Simulation summary

Formula & Case & Functional & Remark & Zr 3d5/2 chemical shift referenced to the substrate's own Zr 3d5/2 line [eV] \\
\hline
clean m-ZrO2(-111) & surface Zr atom (bonded to 6 O, and to Cl of the adsorbate; 1.3 Å below the adsorbate-free surface's top heavy atom; one of 4 alike) beside reacted SiCl4 (split into Cl3Si (on O and Zr) and Cl (on Zr)), adsorbate coverage of 0.75 per nm² & HSE06 ΔSCF on r²SCAN+rVV10 geometries & its lab check passed, but had no case like this; other products may be lower; less sure for a transition metal in a compound & 0.07 \\